{"formula": "Nb₂NiAs", "sg": "P2₁/m", "xc": "PBEsol+DMFT", "largest lasting moment of a d shell in the paramagnet [μB]": 0.091, "largest instantaneous moment of a d shell [μB]": 1.733, "mass enhancement of the quasiparticles": 1.197}
{"formula": "angelellite (Fe₄As₂O₁₁)", "sg": "P1̄", "case": "point defect Va_Fe⁰ (site 2 of 2), 34-atom cell", "xc": "PBEsol+DMFT", "remark": "not the ground state", "largest lasting moment of a d shell in the paramagnet [μB]": 4.716, "largest instantaneous moment of a d shell [μB]": 4.742}
{"formula": "MnNiSe₂", "sg": "P3̄m1", "case": "(101̄0) slab, 12.6 Å film", "xc": "PBEsol+DMFT", "largest lasting moment of a d shell in the paramagnet [μB]": 4.242, "largest instantaneous moment of a d shell [μB]": 4.314}
{"formula": "Co₃Ga₂Sn₂", "sg": "C2/m", "xc": "PBEsol+DMFT", "largest lasting moment of a d shell in the paramagnet [μB]": 0.290, "largest instantaneous moment of a d shell [μB]": 1.373, "mass enhancement of the quasiparticles": 1.531}
{"formula": "ZrCoC", "sg": "P6̄2m", "case": "point defect Va_Co⁰, 27-atom cell", "xc": "PBEsol+DMFT", "largest lasting moment of a d shell in the paramagnet [μB]": 0.654, "largest instantaneous moment of a d shell [μB]": 1.530}
{"formula": "Zr6CoSe2", "sg": "P31m", "case": "neutral Co-on-Zr antisite (14-fold site), 27-atom cell", "xc": "PBEsol+DMFT", "largest lasting moment of a d shell in the paramagnet [μB]": 0.754, "largest instantaneous moment of a d shell [μB]": 1.622}
{"formula": "Cr2Pd9Sb", "sg": "P4/mmm", "xc": "PBEsol+DMFT", "largest lasting moment of a d shell in the paramagnet [μB]": 4.288, "largest instantaneous moment of a d shell [μB]": 4.384}
{"formula": "NiAl₇", "sg": "Fm3̄m", "xc": "PBEsol+DMFT", "largest lasting moment of a d shell in the paramagnet [μB]": 0.047, "largest instantaneous moment of a d shell [μB]": 0.978}
{"formula": "VRhSb", "sg": "F4̄3m", "case": "point defect Va_Rh⁰, 24-atom cell", "xc": "PBEsol+DMFT", "largest lasting moment of a d shell in the paramagnet [μB]": 2.286, "largest instantaneous moment of a d shell [μB]": 2.786}
{"formula": "L12 TiAl₃", "xc": "PBEsol+DMFT", "largest lasting moment of a d shell in the paramagnet [μB]": 0.157, "largest instantaneous moment of a d shell [μB]": 1.656, "mass enhancement of the quasiparticles": 1.130}
{"formula": "NiAl₂", "sg": "I4/mmm", "xc": "PBEsol+DMFT", "largest lasting moment of a d shell in the paramagnet [μB]": 0.000, "largest instantaneous moment of a d shell [μB]": 0.932}
{"formula": "Ti₂ZnAl", "sg": "P4/mmm", "xc": "PBEsol+DMFT", "largest lasting moment of a d shell in the paramagnet [μB]": 0.364, "largest instantaneous moment of a d shell [μB]": 1.714, "mass enhancement of the quasiparticles": 1.401}
{"formula": "BaNiSi₂", "sg": "P2₁/m", "xc": "PBEsol+DMFT", "largest lasting moment of a d shell in the paramagnet [μB]": 0.057, "largest instantaneous moment of a d shell [μB]": 0.982, "mass enhancement of the quasiparticles": 1.092}
{"formula": "SrMg₂Rh", "sg": "R3m", "case": "(112̄0) slab, 6.9 Å film", "xc": "PBEsol+DMFT", "largest lasting moment of a d shell in the paramagnet [μB]": 0.032, "largest instantaneous moment of a d shell [μB]": 0.855, "mass enhancement of the quasiparticles": 1.026}
{"formula": "InCrO3", "sg": "Pnma", "xc": "PBEsol+DMFT", "remark": "not the ground state", "largest lasting moment of a d shell in the paramagnet [μB]": 2.913, "largest instantaneous moment of a d shell [μB]": 3.050}
{"formula": "cubic perovskite BaMoO₃", "sg": "Pm3̄m", "xc": "PBEsol+DMFT", "largest lasting moment of a d shell in the paramagnet [μB]": 0.491, "largest instantaneous moment of a d shell [μB]": 1.790}